aqueous conversion of [Hf(C2O4)(OH)3(H2O)]⁻ (distorted octahedral, singlet, ligand bound by 2 carboxyl O) to [Hf(C2O4)(OH)3(H2O)2]⁻ (pentagonal bipyramidal, singlet, ligand bound by 2 carboxyl O), balanced by liquid water; ligand, in any protonation state: oxalate by r2SCAN-D4/SMD//B3LYP-D4 with no outer waters (remark: not checked against measurements) → ΔG°(25 °C) 21.4 kJ/mol
aqueous conversion of [FeF2(H2O)4] (octahedral, quintet) to [FeF2(H2O)3] (square pyramidal, quintet), balanced with H2O(l) by ωB97M-V/SMD//B3LYP-D4 with no outer waters (remark: not checked against measurements) → ΔG°(25 °C) 2.8 kJ/mol
the aqueous conversion of [Zn(HO2)2(H2O)3] (trigonal bipyramidal, singlet, ligand bound by 2 O, protonated at O ×2) to [Zn(HO2)(H2O2)(OH)(H2O)2] (trigonal bipyramidal, singlet, ligand bound by 1 O and 1 OH, protonated at O ×2 and coordinated O), balanced by liquid water; ligand, in any protonation state: peroxide by LC-ωPBE-D3(BJ)/SMD//B3LYP-D4 with no outer waters (remark: not checked against measurements) → ΔG°(25 °C) -5.7 kJ/mol
aqueous conversion of [WO3F(OH)]²⁻ (distorted trigonal bipyramidal, singlet) to [WO2F(OH)3]²⁻ (octahedral, singlet), balanced with H2O(l) by r2SCAN-D4/SMD//B3LYP-D4 with no outer waters (remark: not checked against measurements) → ΔG°(25 °C) 14.2 kJ/mol
the aqueous conversion of [Fe(NH3)(OH)(H2O)3]⁺ (trigonal bipyramidal, quintet) to [Fe(NH3)(OH)(H2O)2]⁺ (tetrahedral, quintet), balanced by liquid water by LC-ωPBE-D3(BJ)/SMD//B3LYP-D4 with no outer waters (remark: not checked against measurements) → ΔG°(25 °C) 4.5 kJ/mol
aqueous conversion of [Mg(H2O)6]²⁺ (octahedral, singlet) to [Mg(H2O)5]²⁺ (trigonal bipyramidal, singlet), balanced with H2O(l) by PBE0-D3(BJ)/SMD//B3LYP-D4 with no outer waters (remark: not checked against measurements) → ΔG°(25 °C) 16.6 kJ/mol
aqueous conversion of [Zn(C2H3O3)(H2O)4]⁺ (octahedral, singlet, ligand bound by 1 alcohol OH and 1 carboxyl O, protonated at coordinated alcohol O) to [Zn(C2H3O3)(H2O)5]⁺ (octahedral, singlet, ligand bound by 1 carboxyl O, protonated at alcohol O), balanced by liquid water; ligand, in any protonation state: glycolate by PBE0-D3(BJ)/SMD//B3LYP-D4 with no outer waters (remark: not checked against measurements) → ΔG°(25 °C) 3.8 kJ/mol
aqueous conversion of [In(C7H6N2)(OH)(H2O)4]²⁺ (octahedral, singlet, ligand bound by 1 ring N, protonated at ring N) to [In(C7H6N2)(OH)(H2O)3]²⁺ (trigonal bipyramidal, singlet, ligand bound by 1 ring N, protonated at ring N), balanced by liquid water; ligand, in any protonation state: benzimidazole by ωB97M-V/SMD//B3LYP-D4 with no outer waters (remark: not checked against measurements) → ΔG°(25 °C) 18.3 kJ/mol
aqueous conversion of [Pb(OH)2(H2O)2] (distorted seesaw, singlet) to [Pb(OH)2] (bent, singlet), balanced with H2O(l) by ωB97M-V/SMD//B3LYP-D4 with no outer waters (remark: not checked against measurements) → ΔG°(25 °C) -6.0 kJ/mol
aqueous conversion of [La(C2H6O7P2)(H2O)6]⁺ (square antiprismatic, singlet, ligand bound by 2 phosphoryl O, protonated at alcohol O and phosphoryl O ×2) to [La(C2H6O7P2)(H2O)6]⁺ (dodecahedral, singlet, ligand bound by 2 phosphoryl O, protonated at alcohol O and phosphoryl O ×2), ligand, in any protonation state: 1-hydroxyethane-1,1-diphosphonate by LC-ωPBE-D3(BJ)/SMD//B3LYP-D4 with no outer waters (remark: not checked against measurements) → ΔG°(25 °C) 2.5 kJ/mol
aqueous conversion of [Cu(NH2OH)(H2O)3]⁺ (roughly seesaw, singlet, ligand bound by 1 amine N, protonated at O on N) to [Cu(NH2OH)(H2O)]⁺ (linear, singlet, ligand bound by 1 amine N, protonated at O on N), balanced by liquid water; ligand, in any protonation state: hydroxylamine by ωB97M-V/SMD//B3LYP-D4 with no outer waters (remark: not checked against measurements) → ΔG°(25 °C) -4.3 kJ/mol
aqueous conversion of [Y(C3H2O4)(H2O)5]⁺ (capped trigonal prismatic, singlet, ligand bound by 2 carboxyl O) to [Y(C3H2O4)(H2O)7]⁺ (square antiprismatic, singlet, ligand bound by 1 carboxyl O), balanced by liquid water; ligand, in any protonation state: malonate by LC-ωPBE-D3(BJ)/SMD//B3LYP-D4 with no outer waters (remark: not checked against measurements) → ΔG°(25 °C) 23.4 kJ/mol
the aqueous conversion of [Zr(O2)(OH)2(H2O)2] (roughly trigonal prismatic, singlet, ligand bound by 2 O) to [Zr(HO2)(OH)3(H2O)] (octahedral, singlet, ligand bound by 1 O and 1 OH, protonated at coordinated O), balanced by liquid water; ligand, in any protonation state: peroxide by PBE0-D3(BJ)/SMD//B3LYP-D4 with no outer waters (remark: not checked against measurements) → ΔG°(25 °C) 10.7 kJ/mol
aqueous conversion of [MoF6(H2O)] (capped trigonal prismatic, singlet) to [MoF6(H2O)2] (dodecahedral, singlet), balanced with H2O(l) by r2SCAN-D4/SMD//B3LYP-D4 with no outer waters (remark: not checked against measurements) → ΔG°(25 °C) 14.7 kJ/mol
aqueous conversion of [ZnCl2(OH)(H2O)]⁻ (tetrahedral, singlet) to [ZnCl2(OH)]⁻ (trigonal planar, singlet), balanced with H2O(l) by LC-ωPBE-D3(BJ)/SMD//B3LYP-D4 with no outer waters (remark: not checked against measurements) → ΔG°(25 °C) 11.6 kJ/mol
aqueous conversion of [In(C4H4O6)(H2O)4]⁺ (octahedral, singlet, ligand bound by 1 alcohol O and 1 carboxyl O, protonated at alcohol O and carboxyl O) to [In(C4H4O6)(H2O)3]⁺ (octahedral, singlet, ligand bound by 1 alcohol OH and 2 carboxyl O, protonated at alcohol O and coordinated alcohol O), balanced by liquid water; ligand, in any protonation state: L-tartrate by ωB97M-V/SMD//B3LYP-D4 with 12 explicit outer waters and a learned potential's vibrations (remark: not checked against measurements; unsure by about 10 kJ/mol) → ΔG°(25 °C) 15.0 kJ/mol
the aqueous conversion of [Ni(C6H5O7)(H2O)3]⁻ (octahedral, triplet, ligand bound by 1 alcohol OH and 2 carboxyl O, protonated at coordinated alcohol O) to [Ni(C6H5O7)(H2O)4]⁻ (octahedral, triplet, ligand bound by 1 alcohol OH and 1 carboxyl O, protonated at coordinated alcohol O), balanced by liquid water; ligand, in any protonation state: citrate by PBE0-D3(BJ)/SMD//B3LYP-D4 with no outer waters (remark: not checked against measurements) → ΔG°(25 °C) 28.0 kJ/mol
aqueous conversion of [Ga(C3H7NO2)(OH)(H2O)4]²⁺ (octahedral, singlet, ligand bound by 1 carboxyl O, protonated at amine N) to [Ga(C3H7NO2)(OH)(H2O)3]²⁺ (octahedral, singlet, ligand bound by 2 carboxyl O, protonated at amine N), balanced by liquid water; ligand, in any protonation state: β-alaninate by PBE0-D3(BJ)/SMD//B3LYP-D4 with no outer waters (remark: not checked against measurements) → ΔG°(25 °C) 5.7 kJ/mol
aqueous conversion of [MoO3Cl2(H2O)]²⁻ (octahedral, singlet) to [MoO2Cl2(OH)2]²⁻ (octahedral, singlet), balanced with H2O(l) by ωB97M-V/SMD//B3LYP-D4 with 12 explicit outer waters and a learned potential's vibrations (remark: not checked against measurements; unsure by about 10 kJ/mol) → ΔG°(25 °C) 13.0 kJ/mol
aqueous conversion of [Zn(H3SiO4)(H2O)5]⁺ (octahedral, singlet, ligand bound by 1 O, protonated at O ×3) to [Zn(H3SiO4)(H2O)4]⁺ (trigonal bipyramidal, singlet, ligand bound by 1 O, protonated at O ×3), balanced by liquid water; ligand, in any protonation state: silicate by ωB97M-V/SMD//B3LYP-D4 with no outer waters (remark: not checked against measurements) → ΔG°(25 °C) 6.4 kJ/mol
the aqueous conversion of [NbO(O2)2(OH)]²⁻ (roughly pentagonal pyramidal, singlet, ligand bound by 4 O) to [Nb(O2)2(OH)3]²⁻ (pentagonal bipyramidal, singlet, ligand bound by 4 O), balanced by liquid water; ligand, in any protonation state: peroxide by PBE0-D3(BJ)/SMD//B3LYP-D4 with no outer waters (remark: not checked against measurements) → ΔG°(25 °C) 30.5 kJ/mol
aqueous conversion of [ReO3(OH)(H2O)] (distorted trigonal bipyramidal, singlet) to [ReO3(OH)] (tetrahedral, singlet), balanced with H2O(l) by r2SCAN-D4/SMD//B3LYP-D4 with no outer waters (remark: not checked against measurements) → ΔG°(25 °C) -6.9 kJ/mol
aqueous conversion of [PbCl(OH)(H2O)2] (seesaw, singlet) to [PbCl(OH)(H2O)] (trigonal pyramidal, singlet), balanced with H2O(l) by LC-ωPBE-D3(BJ)/SMD//B3LYP-D4 with no outer waters (remark: not checked against measurements) → ΔG°(25 °C) -8.8 kJ/mol
aqueous conversion of [In(HO2)3(H2O)3] (octahedral, singlet, ligand bound by 3 O, protonated at O ×3) to [In(HO2)3(H2O)2] (trigonal bipyramidal, singlet, ligand bound by 3 O, protonated at O ×3), balanced by liquid water; ligand, in any protonation state: peroxide by LC-ωPBE-D3(BJ)/SMD//B3LYP-D4 with no outer waters (remark: not checked against measurements) → ΔG°(25 °C) 0.8 kJ/mol
the aqueous conversion of [La(H2O)9]³⁺ (tricapped trigonal prismatic, singlet) to [La(H2O)8]³⁺ (square antiprismatic, singlet), balanced by liquid water by ωB97M-V/SMD//B3LYP-D4 with no outer waters (remark: not checked against measurements) → ΔG°(25 °C) 7.3 kJ/mol
the aqueous conversion of [TeO2(OH)]⁻ (trigonal pyramidal, singlet) to [Te(OH)5]⁻ (square pyramidal, singlet), balanced by liquid water by r2SCAN-D4/SMD//B3LYP-D4 with no outer waters (remark: not checked against measurements) → ΔG°(25 °C) 31.8 kJ/mol
the aqueous conversion of [Zn(NH3)3(H2O)3]²⁺ (distorted octahedral, singlet) to [Zn(NH3)3(H2O)]²⁺ (tetrahedral, singlet), balanced by liquid water by LC-ωPBE-D3(BJ)/SMD//B3LYP-D4 with no outer waters (remark: not checked against measurements) → ΔG°(25 °C) -33.1 kJ/mol
aqueous conversion of [Ga(C4H2O4)(H2O)4]⁺ (octahedral, singlet, ligand bound by 2 carboxyl O) to [Ga(C4H2O4)(H2O)5]⁺ (octahedral, singlet, ligand bound by 1 carboxyl O), balanced by liquid water; ligand, in any protonation state: maleate by LC-ωPBE-D3(BJ)/SMD//B3LYP-D4 with no outer waters (remark: not checked against measurements) → ΔG°(25 °C) 9.1 kJ/mol
aqueous conversion of [Cu(H2O)4]⁺ (tetrahedral, singlet) to [Cu(H2O)2]⁺ (linear, singlet), balanced with H2O(l) by r2SCAN-D4/SMD//B3LYP-D4 with no outer waters (remark: not checked against measurements) → ΔG°(25 °C) 0.8 kJ/mol
aqueous conversion of [ZrF(OH)4(H2O)]⁻ (distorted octahedral, singlet) to [ZrF(OH)4]⁻ (trigonal bipyramidal, singlet), balanced with H2O(l) by PBE0-D3(BJ)/SMD//B3LYP-D4 with no outer waters (remark: not checked against measurements) → ΔG°(25 °C) 1.8 kJ/mol
aqueous conversion of [Hf(C4H3O6)(OH)2(H2O)]⁻ (octahedral, singlet, ligand bound by 1 alcohol O and 2 carboxyl O, protonated at alcohol O) to [Hf(C4H3O6)(OH)2(H2O)2]⁻ (capped trigonal prismatic, singlet, ligand bound by 1 alcohol O and 2 carboxyl O, protonated at alcohol O), balanced by liquid water; ligand, in any protonation state: L-tartrate by ωB97M-V/SMD//B3LYP-D4 with 12 explicit outer waters and a learned potential's vibrations (remark: not checked against measurements; unsure by about 10 kJ/mol) → ΔG°(25 °C) 15.0 kJ/mol
the aqueous conversion of [Sb(H3SiO4)(OH)2(H2O)] (seesaw, singlet, ligand bound by 1 O, protonated at O ×3) to [Sb(H3SiO4)(OH)2] (trigonal pyramidal, singlet, ligand bound by 1 O, protonated at O ×3), balanced by liquid water; ligand, in any protonation state: silicate by ωB97M-V/SMD//B3LYP-D4 with 12 explicit outer waters and a learned potential's vibrations (remark: not checked against measurements; unsure by about 10 kJ/mol) → ΔG°(25 °C) 4.0 kJ/mol